| formula | case | functional | remark | result |
|---|---|---|---|---|
| freestanding Hf0.5Zr0.5O2 membrane with (011) faces and 8 cation layers, derived from the monoclinic P21/c polymorph | 38 Å² in-plane cell with alternate Hf and Zr layers, 1 O removed and 1 NH substituted at each of the two surfaces | r2SCAN+rVV10 | not checked against measurements; sensitive to the arrangement of H | effective coordination number CN_eff for cation plane 7, starting from the termination with the higher vacuum level 6.3; effective coordination number CN_eff for cation plane 8, starting from the termination with the higher vacuum level 5.2 |
| vacuum-separated ZrO2 (101) slab containing 8 cation planes and constructed from the non-centrosymmetric orthorhombic structure (space group Pca2_1) | polar axis c, with 1 × (O²⁻ added on the positive face and O²⁻ taken off on the negative face) per 37 Å² cell | r2SCAN+rVV10 | not checked against measurements | effective coordination number CN_eff for cation plane 7, starting from the surface with positive polarization charge 6.2; effective coordination number CN_eff for cation plane 8, starting from the surface with positive polarization charge 4.5 |
| vacuum-separated HfO2 (101) slab containing 8 cation planes and constructed from the non-centrosymmetric orthorhombic structure (space group Pca2_1) | P ∥ c, 1×2 cell, 1 O²⁻ moved (P− face → P+ face) per 73 Å² | r2SCAN+rVV10 | not checked against measurements | effective coordination number CN_eff for cation plane 7, starting from the surface with positive polarization charge 6.3; effective coordination number CN_eff for cation plane 8, starting from the surface with positive polarization charge 5.0 |
| unsupported w-AlN(0001) film (P6_3mc, 10 cation layers) | 3 each of F⁻ and H⁺ adsorbed on the positive and negative surfaces, respectively, per 2×2 cell of 33 Å² | r2SCAN+rVV10 | not checked against measurements | effective coordination number CN_eff for cation plane 7, starting from the surface with positive polarization charge 4.0; effective coordination number CN_eff for cation plane 8, starting from the surface with positive polarization charge 4.0; effective coordination number CN_eff for cation plane 9, starting from the surface with positive polarization charge 4.0; effective coordination number CN_eff for cation plane 10, starting from the surface with positive polarization charge 3.9 |